formula, system, functional, remark, result
RuAl(110) with 1.0 Br per nm² on its terrace, "etch step *AlBr2 + *Br → AlBr3(g) (the Al is an adatom, and takes Br from the terrace), 1.00 nm² cell", r²SCAN+rVV10, not checked against measurements; r2SCAN+rVV10's magnetism here may be an artefact, desorption energy of the gaseous product from its lowest adsorbed form found 3.17 eV
slab of Si(110) whose top-layer atoms are each capped with one H, "etch step (*Si)(*SiH)2SiH + Br(g) → (*Si)(*SiH)2Si• + HBr(g) (Br• taking H), simulation cell of 1.25 nm²", HSE06-D3(BJ)//r²SCAN+rVV10, not checked against measurements, E_des of the gaseous product 0.32 eV
α-cristobalite SiO2(101) with 4.9 Si-CH3 per nm², "etch step (*O)3Si(CH3) + HF(g) + H2O(g) → (*O)2SiF(CH3) + *OH + H2O(g) (HF breaking the Si-O back bond, with H2O as the proton's relay), simulation cell of 1.63 nm²", HSE06-D3(BJ)//r²SCAN+rVV10, not checked against measurements; a better way to the gas may need less, E_des of the gaseous product 0.14 eV
clean β-Mo2N(001) surface, "etch step *NH2 + *NH → *N + NH3(g) (NH3 forming from NH2 and a neighbouring NH; once the site has reacted with 3 HCl), surface area of 1.44 nm² per cell", RPBE//r²SCAN+rVV10, "not checked against measurements; its electronic state is in doubt; r2SCAN+rVV10's magnetism here may be an artefact; the surface is metastable, as it has a lower form", E_des(product) 0.96 eV
β-Si3N4(0001) surface with 6.0 NH2/nm² and 6.0 NH/nm², "reaction N-H* + Mn(EtCp)2 → N-Mn(EtCp)* + EtCpH (first ligand exchange), A = 1.50 nm² per surface cell", r²SCAN+rVV10, not checked against measurements, energy required to desorb the gaseous product 0.31 eV
"hydroxylated β-Ga2O3 substrate, (010) face, OH site density 5.8 nm^-2 (terminal) and 5.8 nm^-2 (bridging)", "reaction O-SnMe(NMe2)2* + H2O → O-SnMe(NMe2)(OH)* + HNMe2 (co-reactant's ligand exchange; following O-H* + SnMe(NMe2)3 → O-SnMe(NMe2)2* + HNMe2; the grafted Sn is bonded to one O and one OH of the surface), A = 1.37 nm² per surface cell", HSE06-D3(BJ)//r²SCAN+rVV10, not checked against measurements; includes a rearrangement after desorption, energy required to desorb the gaseous product -0.26 eV
slab of Ge(110) whose top-layer atoms are each capped with one F, "etch step (*Ge)GeF3 + *Ge-F → *Ge + *Ge + GeF4(g) (GeF4 leaving, with a neighbour's F; once the site has reacted with 2 F2), simulation cell of 1.36 nm²", HSE06-D3(BJ)//r²SCAN+rVV10, r2SCAN+rVV10 missed its lab check on desorption; a better way to the gas may need less; may include the relief of strain in an etched pit; other bonds change too, E_des of the gaseous product -0.17 eV
"chlorinated α-Al2O3(0001), with 5.1 terminal Cl and 5.1 bridging OH per nm²", "reaction O-H* + ZrCl4 → O-ZrCl3* + HCl (first ligand exchange), 1.37 nm² cell", r²SCAN+rVV10, not checked against measurements; includes a rearrangement after desorption, ΔE_des (gaseous product) -0.25 eV